| Compound | Symmetry | Method | Result |
|---|---|---|---|
| TaScCaBaO6 | F-43m, No. 216 | HLE16 | mean high-frequency relative permittivity 4.538; directionally averaged long-wavelength refractive index 2.130; birefringence n∥ − n⊥ relative to the optic axis 0.000 |
| BiVLu2O8 | I-4, No. 82 | PBEsol | mean high-frequency relative permittivity 5.956; directionally averaged long-wavelength refractive index 2.441 |